| crystal | case | functional | remark | energy of the transition state relative to the gas-phase reactant [eV] |
|---|---|---|---|---|
| loss of one H atom from adsorbed SiH4 to the Mo(110) surface, leaving SiH3* and H*, at a bromine precoverage of 6.2 atoms per nm² | A = 1.12 nm² | optB88-vdW//rev-vdW-DF2 | the same calculation in rev-vdW-DF2 missed its lab check on clean surfaces' barriers | -0.99 |
| the reaction Rh(C2H4)2(Cp)* → Rh(cyclo[CCHCHCHCH])(C2H4)2* + H* on Rh(211) precovered with 15.7 H per nm² | 1.78 nm² cell | optB88-vdW//rev-vdW-DF2 | the same calculation in rev-vdW-DF2 missed its lab check on clean surfaces' barriers; any barrier to entering the layer is left out | -0.38 |
| reaction Ir(C2H4)2(Cp)* → Ir(cyclo[CCHCHCHCH])(C2H4)2* + H* on Ir(211) precovered with 5.5 H per nm² | A = 1.82 nm² | RPBE//rev-vdW-DF2 | - | 1.48 |
| elementary step HCOOH* → HCOO* + H* on EtCp-covered Ru(0001) (1.3 EtCp nm⁻²) | A = 1.59 nm² | optB88-vdW//rev-vdW-DF2 | the same calculation in rev-vdW-DF2 missed its lab check on clean surfaces' barriers; any barrier to entering the layer is left out | -0.63 |